DFT results

CsNaTh<sub>5</sub>Sb<sub>6</sub> [R3m, rhombohedral] / r²SCAN+rVV10 / formation energy with respect to competing phases 48 meV/atom
Cd2TeO5 [C2/c] / r2SCAN / formation energy with respect to competing phases 13 meV/atom
Ca<sub>2</sub>Cd<sub>15</sub>Al<sub>2</sub>Si<sub>6</sub>O<sub>32</sub> [P-1, triclinic] / r2SCAN / formation energy with respect to competing phases 41 meV/atom
Li<sub>8</sub>Ag<sub>24</sub>Po<sub>5</sub> [P-3, trigonal] / r2SCAN (remark: with spin-orbit coupling) / formation energy with respect to competing phases 31 meV/atom
Pd<sub>7</sub>Sc<sub>2</sub>Nb<sub>12</sub>Mo<sub>8</sub>Se<sub>8</sub>S<sub>32</sub> [R3m, rhombohedral] / r2SCAN / formation energy with respect to competing phases 61 meV/atom / D(E<sub>F</sub>) 0.27 per eV per atom
Zr6Hg6C5 [P-3m1] / r2SCAN / formation energy with respect to competing phases 6 meV/atom / E<sub>coh</sub> per atom 5.06 eV per atom / D(E<sub>F</sub>) 0.31 per eV per atom
SrNd<sub>2</sub>Ga<sub>2</sub>O<sub>7</sub> [Cc, monoclinic] / r2SCAN / formation energy with respect to competing phases 32 meV/atom
CaCdMn<sub>11</sub>Al<sub>7</sub>Si<sub>11</sub>O<sub>44</sub>(AsO<sub>4</sub>) [P1, triclinic] / r²SCAN+U / formation energy with respect to competing phases 17 meV/atom
BeGaAlO4 [Pnma] / r2SCAN / formation energy with respect to competing phases 41 meV/atom / E<sub>coh</sub> per atom 5.84 eV per atom
LiGdGe₃₀Te₂₄Se₈ [Cm] / r²SCAN+rVV10 / formation energy with respect to competing phases 63 meV/atom
Pr<sub>12</sub>In<sub>5</sub>As<sub>9</sub> [P31m, trigonal] / r²SCAN+rVV10 / formation energy with respect to competing phases 28 meV/atom / D(E<sub>F</sub>) 0.42 per eV per atom
CaY<sub>6</sub>ZrCON<sub>6</sub> [P4/mmm, tetragonal] / r²SCAN+rVV10 / formation energy with respect to competing phases 40 meV/atom / D(E<sub>F</sub>) 0.03 per eV per atom